* low-density non-crystalline InGaZnO4 (mass density 4.75 g/cm³), In atom (neighbours O at 2.04, 2.16 and 2.16 Å; nearest metal Zn at 2.96 Å; 1.96 Å from the defect) with the most spin in its sphere at an O vacancy (charge +1; the missing O was bonded to 2 In and 1 Zn; nearest metals In at 2.0 Å, In at 2.5 Å, Zn at 2.7 Å, Ga at 3.3 Å and In at 3.6 Å): r2SCAN (remark: not checked against measurements; a learned potential made the glass; this method's Ga and In couplings were 30 to 70% too small in two measured radicals; the isotropic part lacks core polarization; this form is never the stable one in HSE06) Fermi contact term for ¹¹⁵In 4575 MHz, ¹¹⁵In A-tensor principal value (smallest by absolute value) 4478 MHz, second-strongest principal hyperfine coupling to the indium-115 nucleus 4484 MHz, ¹¹⁵In HFCC (largest-magnitude principal component) 4762 MHz